{"compound": "Ca3Mg8La", "space_group": "R3m, rhombohedral", "method": "optB88-vdW", "density of states within about 0.4 eV of the Fermi level [states/eV per atom]": 0.713}
{"compound": "AlB2-type magnesium diboride", "system": "Ga_B defect, sublattice concentration 1/48", "method": "TM", "density of states within about 0.4 eV of the Fermi level [states/eV per atom]": 0.226}
{"compound": "A15 Mo3Ge", "space_group": "Pm-3n, cubic", "system": "Nb_Ge defect, x_Nb = 25%", "method": "DFT-PBEsol", "density of states within about 0.4 eV of the Fermi level [states/eV per atom]": 0.580}
{"compound": "L12-ordered CoPt3", "method": "r2SCAN+rVV10", "density of states within about 0.4 eV of the Fermi level [states/eV per atom]": 0.788, "spin polarisation near the Fermi level [%]": -19.01, "largest spin moment on one atom [μB]": 2.280, "observed": "ordered moment 1.64 μB (Cu3Au type, for Co, atomically ordered)"}
{"compound": "La6NbO12", "space_group": "R-3", "method": "vdW-DF3-opt1", "density of states within about 0.4 eV of the Fermi level [states/eV per atom]": 0.873}
{"compound": "Y2Hf4C3N3", "space_group": "P2/m, monoclinic", "method": "DFT-HSE06", "density of states within about 0.4 eV of the Fermi level [states/eV per atom]": 0.121}
{"compound": "V6WGe", "space_group": "Amm2", "method": "AM05", "density of states within about 0.4 eV of the Fermi level [states/eV per atom]": 1.043}
{"compound": "Sc5SiS4", "space_group": "I4/m, tetragonal", "system": "Al_Si defect, sublattice concentration 1/4", "method": "DFT-HSE06", "density of states within about 0.4 eV of the Fermi level [states/eV per atom]": 0.329}
{"compound": "Hf2Cu2Ga", "space_group": "P4/mbm, tetragonal", "system": "Ge_Ga defect, sublattice concentration 1/6", "method": "DFT-r2SCAN", "density of states within about 0.4 eV of the Fermi level [states/eV per atom]": 0.505}
{"compound": "Zr3MoRu2Si3", "space_group": "Cm, monoclinic", "method": "DFT-r2SCAN", "density of states within about 0.4 eV of the Fermi level [states/eV per atom]": 0.344}
{"compound": "Ca2Ni3P4", "space_group": "P-4m2, tetragonal", "system": "Pt_Ni defect (site 1 of 3), sublattice concentration 1/12", "method": "DFT-HSE06", "density of states within about 0.4 eV of the Fermi level [states/eV per atom]": 0.322}
{"compound": "Mg4IrZn", "space_group": "I4/mcm, tetragonal", "system": "Co_Ir defect, sublattice concentration 1/8", "method": "DFT-HSE06", "density of states within about 0.4 eV of the Fermi level [states/eV per atom]": 0.357}
{"compound": "PtPd5", "space_group": "P-6m2", "system": "Cd substituting for Pd (site 2 of 3), 1 in 45", "method": "DFT-r2SCAN", "density of states within about 0.4 eV of the Fermi level [states/eV per atom]": 1.700}
{"compound": "Al5N4As", "space_group": "Cm, monoclinic", "method": "DFT (LDA)", "density of states within about 0.4 eV of the Fermi level [states/eV per atom]": 0.092}
{"compound": "YRh5SnP2", "space_group": "P4/mmm, tetragonal", "system": "Ga_Sn defect, sublattice concentration 1/4", "method": "rev-vdW-DF2", "density of states within about 0.4 eV of the Fermi level [states/eV per atom]": 0.454}
{"compound": "La2ZrTiSi2", "space_group": "P-4m2", "method": "vdW-DF2", "density of states within about 0.4 eV of the Fermi level [states/eV per atom]": 1.246}
{"compound": "Hf2Zr5MoC4N4", "space_group": "Cm, monoclinic", "system": "long dopant–dopant distance", "method": "SG4", "density of states within about 0.4 eV of the Fermi level [states/eV per atom]": 0.285}
{"compound": "Ag6InAl", "space_group": "R-3, rhombohedral", "system": "Cd_In defect, sublattice concentration 1/4", "method": "DFT-r2SCAN", "density of states within about 0.4 eV of the Fermi level [states/eV per atom]": 0.273}
{"compound": "Ti2ZnN", "space_group": "P63/mmc, hexagonal", "system": "Bi_Ti defect, x_Bi = 25%", "method": "AM05", "density of states within about 0.4 eV of the Fermi level [states/eV per atom]": 0.477}
{"compound": "TiCu9In2", "space_group": "C2/m, monoclinic", "system": "neutral V_In defect, 36-site supercell", "method": "DFT-HSE06", "density of states within about 0.4 eV of the Fermi level [states/eV per atom]": 0.379}
{"compound": "AgCu4In", "space_group": "F-43m", "system": "neutral In-on-Cu antisite, 24-atom cell", "method": "DFT-PBEsol", "density of states within about 0.4 eV of the Fermi level [states/eV per atom]": 0.342}
{"compound": "PdSe2", "space_group": "Pa-3", "system": "Na substituting for Pd, 1 in 8", "method": "DFT-HSE06", "density of states within about 0.4 eV of the Fermi level [states/eV per atom]": 0.418}
{"compound": "Y4AsSb3", "space_group": "Cmmm", "system": "Si substituting for As, 1 in 4", "method": "DFT-HSE06", "density of states within about 0.4 eV of the Fermi level [states/eV per atom]": 0.139}
{"compound": "NpSi2", "space_group": "C2/c", "system": "Nb substituting for Np, 1 in 8", "method": "DFT-PBEsol", "density of states within about 0.4 eV of the Fermi level [states/eV per atom]": 1.613, "spin polarisation near the Fermi level [%]": 8.99, "net spin moment of the cell [μB]": 3.885, "largest spin moment on one atom [μB]": 3.296}